First-principles data

formula, symmetry, case, method, remark, result
Sn₅La₃, #63, "after r2SCAN structural relaxation, unit cell with b < a < c", r2SCAN+SOC + Boltzmann transport with a constant mean free path, the same calculation in r2SCAN missed its lab check, "ordinary R_H at 295 K (H ∥ a, low-field limit, negative if electron-like) -7.34 ×10⁻¹⁰ m³/C; low-field ordinary Hall constant at 295 K for a field applied along the b direction (positive if hole-like) -8.12 ×10⁻¹⁰ m³/C; R_H (ordinary, B → 0, B ∥ c, T = 295 K, negative if electron-like) -2.52 ×10⁻¹⁰ m³/C; orientationally averaged weak-field ordinary Hall coefficient at 295 K -5.99 ×10⁻¹⁰ m³/C"
AlHCl₂ adsorbed on the Ni(111) surface, -, -, rev-vdW-DF2, "this method missed its lab check on binding energies; some starts fell apart, so it may be short-lived", "ΔG_ads (harmonic approximation, 200 °C, 10 Pa) -0.49 eV; ΔG_ads (harmonic approximation, 300 °C, 10 Pa) -0.25 eV; ΔG_ads (harmonic approximation, 400 °C, 10 Pa) 0.00 eV"